DFT results

Task: estimate the SCAN+rVV10 result for ZnCN2 (R-3m) (remark: doubtful).
Answer: mh* (harmonic average over directions) 0.849 m0

Task: estimate the r2SCAN result for Mg3AsCl3 (Pm-3m) (remark: doubtful).
Answer: mh* (harmonic average over directions) 0.659 m0

Q: What does PBEsol give for Al2InSbAs2 (P3m1) (remark: doubtful: the gap is so narrow that the bands may be inverted)?
A: The mh* (harmonic average over directions) is 0.111 m0.

Task: estimate the rev-vdW-DF2 result for Li3AsSe3S (Cm).
Answer: mh* (harmonic average over directions) 1.014 m0

Q: What does r2SCAN give for Zn2SeTe (I-42d)?
A: The mh* (harmonic average over directions) is 0.298 m0.

Task: estimate the SOGGA result for SrCa4O5 (I4/m) (remark: doubtful).
Answer: mh* (harmonic average over directions) 0.822 m0

Task: estimate the r2SCAN+D3(BJ)-ATM result for ZrY2MgN4 (I-42m).
Answer: mh* (harmonic average over directions) 1.433 m0

Q: What does r2SCAN give for La3KCs2Te6 (C2/m)?
A: The mh* (harmonic average over directions) is 0.534 m0.

Task: estimate the r2SCAN+rVV10 result for Sr2BaO3 (Immm) (remark: doubtful).
Answer: mh* (harmonic average over directions) 0.938 m0

Q: What does LAK give for CN2OS2 (P212121) (remark: doubtful)?
A: The mh* (harmonic average over directions) is 5.577 m0.

Q: What does r2SCAN give for BiScBa2O6 (Fm-3m) (remark: doubtful)?
A: The mh* (harmonic average over directions) is 1.191 m0.

Q: What does r2SCAN give for SrSnTe2 (Cm)?
A: The mh* (harmonic average over directions) is 0.192 m0.

Q: What does r2SCAN give for Ac4Se3STe2 (Cm)?
A: The mh* (harmonic average over directions) is 0.473 m0 and the enthalpy of mixing ΔH_mix from the P-3m1 end members Ac2S2Te and Ac2Se2Te is 5.719 meV/atom.

Q: What does r2SCAN give for TlLiBr2 (Cmcm)?
A: The mh* (harmonic average over directions) is 0.736 m0.

Task: estimate the r2SCAN result for InIrBe4 (F-43m) (remark: doubtful: the gap is so narrow that the bands may be inverted).
Answer: mh* (harmonic average over directions) 0.195 m0

Q: What does r2SCAN give for Li5Br4F (R-3m)?
A: The mh* (harmonic average over directions) is 1.128 m0.